DFT results

## rhodium (100) surface, bare before adsorption, with 13.9 × 10¹⁴ F atoms/cm² adsorbed, 1.15 nm² supercell
r²SCAN+rVV10 results
remark: its electronic state is in doubt
mean Bader charge (added F bonded to 2 Rh): -0.55 e
mean F-Rh bond length (added F bonded to 2 Rh): 2.030 Å